Computed values

| crystal | theory | crystallographic density Dx [g/cm3] | mean nearest-neighbor separation [Å] | cell parameter a [Å] | length of lattice vector c [Å] | mean distance d_avg of the 4 nearest atoms from the Hg site [Å] | measured |
|---|---|---|---|---|---|---|---|
| wurtzite mercury(II) telluride | GGA-PBEsol | 7.841 | 2.825 | 4.607 | 7.561 | 2.826 | HgTe (F-43m): density 8.17 g/cm³ |